PBEsol predicts that a Pb-on-As substitution (Pb$_\text{As}$) in tetragonal As1 Fe2 P1 Sr1 in I4mm (1/5 substitution) has a substitution energy of 2.52 eV.
HSE06+D3(BJ) predicts that Se-site Sb (SbSe) (site 2 of 3) in Re2SSe3 in P-1, triclinic (1 of 18 replaced) (remark: doubtful: it includes the strain energy of another functional's geometry) has a substitution energy of 1.99 eV.
r2SCAN gives a neutral missing Ge atom (V$_\text{Ge}$) (4-fold site) in tetragonal Al1 Cu4 Ge3 Sr2 in P-4m2 (30-atom supercell, elemental reference states) an E$_{form}$ of 2.14 eV.
Stillinger-Weber (force field) predicts that tetragonal Cd1 S3 Se2 Zn4 in I-4m2 (remark: without LO-TO splitting) has an ω$_{max}$(Γ) of 454 cm^-1.